Simulation summary

Calculations on ordered Hg0.5Zn0.5Se (P3m1, trigonal) with HSE06 yield a calculated largest eigenvalue gap in the neighborhood of the Fermi level of 0.487 eV and a calculated ε(lowest unoccupied) − ε(highest occupied) of 0.487 eV.
Calculations on the Ru_{Ag} defect in chalcopyrite AlAgTe2 (1-in-8 replacement) with HSE06 yield a calculated largest eigenvalue gap in the neighborhood of the Fermi level of 1.823 eV, a calculated ε(lowest unoccupied) − ε(highest occupied) of 1.823 eV, a net magnetic moment of the simulation cell (spin only) of 3 Bohr magnetons and a largest single-site spin moment (m_max) of 2.272 Bohr magnetons. When undoped AlAgTe2 (chalcopyrite, I-42d) is measured, the band gap is 2.35 eV.
Calculations on Li2CeN2 (P-3m1) with HSE06 yield a calculated largest eigenvalue gap in the neighborhood of the Fermi level of 2.781 eV and a calculated ε(lowest unoccupied) − ε(highest occupied) of 2.781 eV.
Calculations on the Rh_{Mo} defect in 3R-MoS2 (dopant: Rh, 14.3%) with HSE06+D3(BJ) yield a calculated largest eigenvalue gap in the neighborhood of the Fermi level of 0.270 eV, a calculated ε(lowest unoccupied) − ε(highest occupied) of 0.000 eV, a net magnetic moment of the simulation cell (spin only) of 1.002 Bohr magnetons and a largest single-site spin moment (m_max) of 0.288 Bohr magnetons.
Calculations on ScSbO4 (I41md) with GGA-PBEsol yield a calculated largest eigenvalue gap in the neighborhood of the Fermi level of 1.228 eV and a calculated ε(lowest unoccupied) − ε(highest occupied) of 1.228 eV.
With HSE06, we obtain for the V_{Pb} (q = 0) defect (site 2 of 3) in Pb3Mg2S3Se2 (Cm, monoclinic) (30-site supercell) a calculated largest eigenvalue gap in the neighborhood of the Fermi level of 1.332 eV and a calculated ε(lowest unoccupied) − ε(highest occupied) of 0.000 eV.
With DD-RSH-CAM+SOC, we obtain for a neutral S vacancy (next to 3 Zn) in Ba2CdZnO2S2 (P3m1) (32-atom cell) a calculated largest eigenvalue gap in the neighborhood of the Fermi level of 2.868 eV and a calculated ε(lowest unoccupied) − ε(highest occupied) of 2.868 eV.
Calculations on the Cu_{i} (q = 0) defect in AgSe2O5 (P-1, triclinic) (32-site supercell) with sX-LDA (remark: doubtful: a label or description may not fit the structure that was computed) yield a calculated largest eigenvalue gap in the neighborhood of the Fermi level of 1.779 eV, a calculated ε(lowest unoccupied) − ε(highest occupied) of 1.235 eV, a net magnetic moment of the simulation cell (spin only) of 0.998 Bohr magnetons and a largest single-site spin moment (m_max) of 0.837 Bohr magnetons.
Calculations on the Hg_{i} (q = 0) defect in Hg3Cd3SeTe5 (P3m1, trigonal) (36-site supercell) with PBEsol0 yield a calculated largest eigenvalue gap in the neighborhood of the Fermi level of 1.207 eV and a calculated ε(lowest unoccupied) − ε(highest occupied) of 1.207 eV.
With r2SCAN+D3(BJ), we obtain for the As_{O} defect in AgNCO (P21/m, monoclinic) (1-in-8 replacement) a calculated largest eigenvalue gap in the neighborhood of the Fermi level of 0.789 eV and a calculated ε(lowest unoccupied) − ε(highest occupied) of 0.183 eV.
Calculations on Au3Na2KAs2 (R-3m, rhombohedral) with r²SCAN yield a calculated largest eigenvalue gap in the neighborhood of the Fermi level of 0.408 eV and a calculated ε(lowest unoccupied) − ε(highest occupied) of 0.408 eV.
With GGA-PBEsol, we obtain for the H_{i} (q = 0) defect in Ca4Sb2S (I-42d, tetragonal) (28-site supercell) a calculated largest eigenvalue gap in the neighborhood of the Fermi level of 0.990 eV and a calculated ε(lowest unoccupied) − ε(highest occupied) of 0.000 eV.
Calculations on the O_{i} (q = 0) defect in GaInSc3N5 (R3m, rhombohedral) (40-site supercell) with SCAN0 yield a calculated largest eigenvalue gap in the neighborhood of the Fermi level of 2.740 eV and a calculated ε(lowest unoccupied) − ε(highest occupied) of 2.740 eV.
With MGGAC, we obtain for the Ge_{P} defect in Al2In2PSb3 (P-4m2, tetragonal) (1-in-4 replacement) a calculated largest eigenvalue gap in the neighborhood of the Fermi level of 1.382 eV and a calculated ε(lowest unoccupied) − ε(highest occupied) of 0.000 eV.
Calculations on the Ge_{C} defect in Y2CBr2 (R-3m, rhombohedral) (1-in-7 replacement) with r2SCAN+D3(BJ) yield a calculated largest eigenvalue gap in the neighborhood of the Fermi level of 0.920 eV and a calculated ε(lowest unoccupied) − ε(highest occupied) of 0.920 eV.
With GGA-PBEsol, we obtain for the V_{Cd} (q = 0) defect (site 4 of 5) in ordered CdSe0.375Te0.625 (Cm, monoclinic) (32-site supercell) (remark: doubtful: the moment doesn't fit the electron count, so bands are partly filled on this k-mesh) a calculated largest eigenvalue gap in the neighborhood of the Fermi level of 0.574 eV and a calculated ε(lowest unoccupied) − ε(highest occupied) of 0.000 eV.
With HISS, we obtain for the Ni_{Li} defect in LiSO3F (C2/m, monoclinic) (1-in-8 replacement) a calculated largest eigenvalue gap in the neighborhood of the Fermi level of 4.606 eV, a calculated ε(lowest unoccupied) − ε(highest occupied) of 4.606 eV, a net magnetic moment of the simulation cell (spin only) of 1 Bohr magnetons and a largest single-site spin moment (m_max) of 0.936 Bohr magnetons.
Calculations on the B_{Ga} defect in AlGaIn2Sb4 (P-4m2, tetragonal) (1-in-4 replacement) with HSEsol yield a calculated largest eigenvalue gap in the neighborhood of the Fermi level of 0.513 eV and a calculated ε(lowest unoccupied) − ε(highest occupied) of 0.513 eV.
Calculations on AgBa2SbO6 (I4/m, tetragonal) with DD-r2SCANH yield a calculated largest eigenvalue gap in the neighborhood of the Fermi level of 2.239 eV and a calculated ε(lowest unoccupied) − ε(highest occupied) of 2.239 eV.
With HSE06, we obtain for the N_{C} defect (site 2 of 2) in ordered Si3.5Ge1.5C2 (R3, rhombohedral) (dopant: N, 12.5%) a calculated largest eigenvalue gap in the neighborhood of the Fermi level of 1.102 eV and a calculated ε(lowest unoccupied) − ε(highest occupied) of 0.000 eV.
Calculations on the Pb_{Ga} defect in GaZnAgTe3 (Cm, monoclinic) (dopant: Pb, 25%) with HSE06 yield a calculated largest eigenvalue gap in the neighborhood of the Fermi level of 0.428 eV and a calculated ε(lowest unoccupied) − ε(highest occupied) of 0.000 eV.
With TASK, we obtain for the V_{Se} (q = 0) defect (site 4 of 4) in Cd3Mg3S2Se4 (Cm, monoclinic) (36-site supercell) a calculated largest eigenvalue gap in the neighborhood of the Fermi level of 3.035 eV and a calculated ε(lowest unoccupied) − ε(highest occupied) of 3.035 eV.
With HSE06, we obtain for Ga2GeO5 (Pnnm, orthorhombic) a calculated largest eigenvalue gap in the neighborhood of the Fermi level of 4.477 eV and a calculated ε(lowest unoccupied) − ε(highest occupied) of 4.477 eV.
With DSH, we obtain for Be3Sr3LiB3O9F4 (R3m, rhombohedral) a calculated largest eigenvalue gap in the neighborhood of the Fermi level of 9.241 eV and a calculated ε(lowest unoccupied) − ε(highest occupied) of 9.241 eV.